compound & space group & method & result \\
\hline
Cu$_3$Ge$_4$SnSr$_2$ & P-4m2, tetragonal & r2SCAN & DOS at E$_F$ with SOC 0.35 per eV per atom \\
BaO$_6$Ru$_2$ & Pbam, orthorhombic & r²SCAN shifted to the HSE06 gap & static index of refraction (electronic only) 3.07; high-frequency dielectric constant 9.42; n at 589 nm 3.97; Δn (long-wavelength limit) 0.652; birefringence at 589 nm 1.291; threshold energy for direct absorption of 1 per micrometer 1.96 eV \\
Hf2TiNi3PdAs4 & Pm & r2SCAN & ⟨V$_{Bader}$⟩(Hf) 13.4 Å³; ⟨V$_{Bader}$⟩(Ti) 10.4 Å³; ⟨V$_{Bader}$⟩(Ni) 12.9 Å³; ⟨V$_{Bader}$⟩(Pd) 18.5 Å³; ⟨V$_{Bader}$⟩(As) 20.5 Å³ \\
V2Zn2Ga & Cmcm & r2SCAN & V/N 14 Å^3/atom \\
TiCoRhIr & Pmmm & r2SCAN & C$_{11}$ 344 GPa; C$_{12}$ 201 GPa; C$_{13}$ 198 GPa; C$_{22}$ 359 GPa; C$_{23}$ 159 GPa; C$_{33}$ 320 GPa \\
Cs$_2$F$_6$KMg & Fm-3m, cubic & HSE06 & calculated minimum direct energy gap 0.64 eV \\
Mo$_2$NbW$_5$ & I4/mmm, tetragonal & r2SCAN & interband ε$_2$ at 3 eV 22; interband ε$_2$ at 5 eV 23 \\
Cr$_2$FeMn$_3$O$_{24}$P$_6$ & P1, triclinic & r²SCAN+U & rigidity modulus 52.1 GPa; Young's modulus of elasticity 140 GPa; transverse contraction ratio 0.35; mass density 3.53 g/cm3; incompressibility K 147 GPa; universal anisotropic index 0.44 \\
CuLaRaTe$_3$ & Cmcm, orthorhombic & r²SCAN+rVV10 & mean Bader charge on radium atoms 1.45 e; mean Bader charge on lanthanum atoms 1.72 e; mean Bader charge on copper atoms 0.16 e; mean Bader charge on tellurium atoms -1.11 e \\
Cs2TlCl5 & Pnma & r²SCAN with spin–orbit coupling & spin-orbit-induced spin splitting in the valence band 0.00 meV; spin-splitting coefficient α$_{VB}$ 0.00 eV Å; conduction-band spin splitting Δ$_c$ 0.00 meV; CB spin-splitting coefficient α 0.00 eV Å \\
CoHf$_5$Sn$_3$ & P6$_3$/mcm, hexagonal & r2SCAN & volume magnetization μ$_{0M}$ 0.046 T; spin polarization ratio at the Fermi level -11 % \\
BrSeTb & Pmmn, orthorhombic & r²SCAN+rVV10 & d$_{NN}$(Tb–Br) 2.82 Å; d$_{NN}$(Tb–Se) 2.84 Å \\